{"formula": "ordered MoS1.5Se0.25Te0.25", "sg": "Pm, monoclinic", "case": "pressurized to 4 GPa", "xc": "GFN1-xTB (tight binding)", "hole mass (harmonic mean over directions) [m_e]": 0.987}
{"formula": "NaBaHfBiO6", "sg": "P42/mmc", "xc": "PBE", "remark": "doubtful", "hole mass (harmonic mean over directions) [m_e]": 2.019}
{"formula": "cubic LiI", "xc": "GLLB-SC", "hole mass (harmonic mean over directions) [m_e]": 0.725}
{"formula": "PbS", "case": "2D form", "xc": "WC", "hole mass (harmonic mean over directions) [m_e]": 0.155}